reaction of SiF₃-SiF₃ with H2O in water breaking the Si-Si bond (Si cluster model), associative reaction in pure water with 3 more waters included explicitly / r2SCAN-D4/SMD//B3LYP-D4 (remark: this method missed its lab check) / ΔG‡ at 25 °C (maximum rise in G from the reactants or any prior minimum): 60.2 kJ mol⁻¹ / decadic logarithm of the Eyring–Polanyi rate per bond in s⁻¹ at 25 °C in neat water: 2.3
H₃PO₄-induced splitting of the Si–N bond in a water-solvated silicon nitride cluster (Si(NHSiH₃)₂(NH₂)-NH₂), plus 3 explicit H2O, etchant conc. 1 M, proceeding associatively / ωB97M-V/C-PCM//B3LYP-D4 (remark: this method missed its lab check; rough, as its top isn't a saddle; ωB97M-V's Si-N barriers are far below those from measured etch rates) / ΔG‡ at 25 °C (maximum rise in G from the reactants or any prior minimum): 15.4 kJ mol⁻¹ / lg(k/s⁻¹) per bond from Eyring theory at 25 °C and c(etchant) = 1 mol/L: 10.1
the aqueous cleavage of the Si-O bond of Si(CH3)(OH)2-OSiH3 (a cluster model of a low-k organosilicate) by water, 2 further explicit waters, in pure water, associative path / ωB97M-V/C-PCM//B3LYP-D4 (remark: this method missed its lab check) / ΔG‡ at 25 °C (maximum rise in G from the reactants or any prior minimum): 124.6 kJ mol⁻¹ / decadic logarithm of the Eyring–Polanyi rate per bond in s⁻¹ at 25 °C in neat water: -9.0
Hf(OH)₃–OHf(OH)₃ + H₃O⁺(aq) (Hf–O acid hydrolysis, HfO₂ cluster model), 4 additional explicit water molecules, 1 M etchant, hydrolysis / PBE0-D3(BJ)/SMD//B3LYP-D4 (remark: this method missed its lab check; the metal has fewer neighbors than in many solids, so may react far more easily than its film; the metal may hold too few waters; ωB97M-V's barriers on metals are below measured ones; forms with a further bridge, which can be much lower, were left out) / ΔG‡ at 25 °C (maximum rise in G from the reactants or any prior minimum): 52.7 kJ mol⁻¹ / lg(k/s⁻¹) per bond from Eyring theory at 25 °C and c(etchant) = 1 mol/L: 3.6
aqueous cleavage of the Zn-O bond of Zn(OH)(H2O)2-OIn(OH)2(H2O) (a cluster model of an oxide of In, Ga, Zn or Sn, such as IGZO or ITO) by H2O2 (keeping its O-O bond), 3 additional explicit water molecules, 1 M etchant, pathway in which the metal first binds the incoming group / PBE0-D3(BJ)/SMD//B3LYP-D4 (remark: this method missed its lab check; the metal has fewer neighbors than in many solids, so may react far more easily than its film; the metal may hold too few waters; ωB97M-V's barriers on metals are below measured ones; forms with a further bridge, which can be much lower, were left out) / ΔG‡ at 25 °C (maximum rise in G from the reactants or any prior minimum): 31.6 kJ mol⁻¹ / lg(k/s⁻¹) per bond from Eyring theory at 25 °C and c(etchant) = 1 mol/L: 7.2
the aqueous cleavage of the W-O bond of WO2(OH)-OWO2OH (a cluster model of WO3) by HF2⁻, 6 further explicit waters, etchant at 1 mol/L, an alternative to the lowest path found, a path on which the metal first binds the new group / r2SCAN-D4/SMD//B3LYP-D4 (remark: this method missed its lab check; the metal has fewer neighbors than in many solids, so may react far more easily than its film; the metal may hold too few waters; ωB97M-V's barriers on metals are below measured ones; forms with a further bridge, which can be much lower, were left out) / ΔG‡ at 25 °C (maximum rise in G from the reactants or any prior minimum): 54.8 kJ mol⁻¹
OH⁻-induced Si–N bond scission at the Si(NH₂)₂-NH unit of the silicon nitride model ring Si(NH₂)₂NH(SiH₂NH)₃ in water, plus 3 explicit H2O, etchant conc. 1 M, proceeding associatively / ωB97M-V/C-PCM//B3LYP-D4 (remark: this method missed its lab check; ωB97M-V's Si-N barriers are far below those from measured etch rates) / ΔG‡ at 25 °C (maximum rise in G from the reactants or any prior minimum): 83.6 kJ mol⁻¹ / lg(k/s⁻¹) per bond from Eyring theory at 25 °C and c(etchant) = 1 mol/L: -1.9
breaking of the Sc-O bond in a cluster model of Sc₂O₃, Sc(OH)₂(H₂O)-OSc(OH)₂(H₂O), by aqueous H₂O₂ along a pathway that preserves the latter's O-O bond, 3 additional explicit water molecules, 1 M etchant, alternative to the lowest pathway found, incoming group binds to the metal first / PBE0-D3(BJ)/SMD//B3LYP-D4 (remark: this method missed its lab check; the metal has fewer neighbors than in many solids, so may react far more easily than its film; the metal may hold too few waters; ωB97M-V's barriers on metals are below measured ones; forms with a further bridge, which can be much lower, were left out) / ΔG‡ at 25 °C (maximum rise in G from the reactants or any prior minimum): 52.2 kJ mol⁻¹
the aqueous cleavage of the Si-Si bond of SiF3-SiH2F (a cluster model of silicon) by OH⁻, 3 further explicit waters, etchant at 1 mol/L, associative path / r2SCAN-D4/SMD//B3LYP-D4 (remark: this method missed its lab check) / ΔG‡ at 25 °C (maximum rise in G from the reactants or any prior minimum): 76.9 kJ mol⁻¹ / lg(k/s⁻¹) per bond from Eyring theory at 25 °C and c(etchant) = 1 mol/L: -0.7
the aqueous cleavage of the Si-H bond of SiH2(CH3)-H (a cluster model of hydrogen-rich SiC or SiCO) by F⁻, 3 further explicit waters, etchant at 1 mol/L, associative path / DLPNO-CCSD(T)/CBS//B3LYP-D4 plus ωB97M-V/SMD solvation (remark: this method missed its lab check) / ΔG‡ at 25 °C (maximum rise in G from the reactants or any prior minimum): 116.3 kJ mol⁻¹ / lg(k/s⁻¹) per bond from Eyring theory at 25 °C and c(etchant) = 1 mol/L: -7.6